Simulation summary

crystal  symmetry  system  theory  result
intermetallic NiAgZn4  -  (100)-oriented film, thickness ≈ 13 Å, indexed as {001} in the underlying tetragonal cell, Cd substituted for the outermost Zn  optPBE-vdW  density of states within about 0.2 eV of the Fermi level 0.389 states/eV per atom
intermetallic Sc4AgZn5  P4/mmm  (110)-oriented surface, film 6.9 angstroms in thickness  hybrid DFT (HSE06)  density of states within about 0.2 eV of the Fermi level 0.635 states/eV per atom
kotulskite (PdTe)  P63/mmc  -  rev-vdW-DF2  density of states within about 0.2 eV of the Fermi level 0.542 states/eV per atom; mean Fermi velocity 5.593 10⁵ m/s
intermetallic Mg5LaAg4  P4/mmm  (101)-oriented surface, film 9.7 angstroms in thickness  DFT (r2SCAN)  density of states within about 0.2 eV of the Fermi level 0.519 states/eV per atom
V  Im-3m  (11-20) surface, 10.7 Å film  rev-vdW-DF2  density of states within about 0.2 eV of the Fermi level 1.668 states/eV per atom
MgScAu2Si2 (magnesium scandium gold silicide)  P-6m2  (11-20)-oriented surface, film 8.4 angstroms in thickness  optB88-vdW  density of states within about 0.2 eV of the Fermi level 0.435 states/eV per atom
TiMo  Pmmn  (010) surface, 14.1 Å film  DFT (PBEsol)  density of states within about 0.2 eV of the Fermi level 1.175 states/eV per atom
intermetallic Zr3Sn  Cmcm  (001)-oriented surface, film 7.7 angstroms in thickness  MGGAC  density of states within about 0.2 eV of the Fermi level 1.154 states/eV per atom